Computed values

Task: estimate the PET-OMat-S (machine-learned potential) result for a neutral Pt vacancy (VPt) in a sheet of PtSe2 (36-atom simulation cell, Pt-rich chemical potentials).
Answer: defect formation energy 3.36 eV

Q: What does PET-OMat-S (machine-learned potential) give for a neutral native N interstitial (N_i) in WC-type NbN (36-atom simulation cell, Nb-rich chemical potentials)?
A: The defect formation energy is 6.52 eV.

Q: What does PBE+D4 give for a neutral Cu interstitial in CaF2 in I4/mmm (under +1% of biaxial strain in the (001) plane, 24-atom cell, Ca-rich) (remark: doubtful: it includes the strain energy of another functional's geometry)?
A: The defect formation energy is 5.40 eV.

Q: What does PBE give for a neutral Si vacancy (site 3 of 10) in GeCSi10 in P1 (36-atom cell, from the pure elements)?
A: The defect formation energy is 2.72 eV.

Q: What does PBE give for a neutral Tc vacancy (VTc) in tetragonal ReTcO6 in P4/mmm, #123 (vs. pure elements, 32 atoms/cell)?
A: The defect formation energy is 9.63 eV.

Task: estimate the LDA result for a neutral Ti-on-Mo antisite (TiMo) in cubic Ti2MoNi in Fm-3m, #225 (vs. pure elements, 32 atoms/cell) (remark: doubtful: it includes the strain energy of another functional's geometry).
Answer: defect formation energy 0.81 eV

Task: estimate the PET-MAD-S 1.6 (machine-learned potential) result for a neutral Pb vacancy (VPb) (site 2 of 3) in monoclinic Pb3Sn2S4Se in Cm, #8 (vs. pure elements, 30 atoms/cell).
Answer: defect formation energy 1.13 eV

Q: What does r2SCAN+SOC give for a neutral Ti vacancy (VTi) (site 1 of 7) in monoclinic ordered Hf0.125Ti0.875Si in Pm, #6 (vs. pure elements, 32 atoms/cell) (remark: doubtful: it includes the strain energy of another functional's geometry)?
A: The defect formation energy is 3.52 eV.

Task: estimate the r2SCAN result for a neutral Y-on-Pd antisite (YPd) (site 2 of 3) in rhombohedral Y3Pd4 in R-3, #148 (28-atom simulation cell, Pd-rich chemical potentials).
Answer: defect formation energy 3.57 eV

Q: What does SevenNet-0 (machine-learned potential) give for a neutral Hf-on-Al antisite (site 2 of 4) in Al4HfZrC5 in R3m (33-atom cell, from the pure elements)?
A: The defect formation energy is -0.69 eV.

Task: estimate the PET-MAD-S 1.6+D3(BJ) (machine-learned potential) result for a neutral H vacancy (VH) (next to 1 Al and 1 Ga) in orthorhombic ordered Al0.5Ga0.5H3 in Imma, #74 (vs. pure elements, 32 atoms/cell).
Answer: defect formation energy 0.14 eV

Task: estimate the LDA result for a neutral Cu vacancy (VCu) in spinel CuCr2Se4 (vs. pure elements, 28 atoms/cell).
Answer: defect formation energy 0.59 eV

Q: What does TPSS give for a neutral Se vacancy (VSe) in orthorhombic Na2SeO4 in Fddd, #70 (vs. pure elements, 28 atoms/cell) (remark: doubtful: it includes the strain energy of another functional's geometry)?
A: The defect formation energy is 9.91 eV.

Q: What does PBEsol give for neutral C in an interstitial position (C_i) in orthorhombic Ta2WMoP4 in Amm2, #38 (vs. pure elements, 24 atoms/cell)?
A: The defect formation energy is 3.53 eV.

Task: estimate the r2SCAN result for a neutral Si vacancy (VSi) (site 5 of 6) in monoclinic Ti2TaNbSi8 in Cm, #8 (vs. pure elements, 24 atoms/cell) (remark: doubtful: it includes the strain energy of another functional's geometry).
Answer: defect formation energy -0.56 eV

Q: What does vdW-DF-C09 give for a neutral O vacancy (VO) in rhombohedral KPd2O3 in R-3m, #166 (vs. pure elements, 24 atoms/cell) (remark: doubtful: it includes the strain energy of another functional's geometry)?
A: The defect formation energy is 2.67 eV.